[r²SCAN] V2AlC (P6_3/mmc), carbon-site beryllium (Be_C): magnetic moment of Be = 0 μB, relaxation volume = 4.7 Å³, shortest Be-V distance = 2.11 Å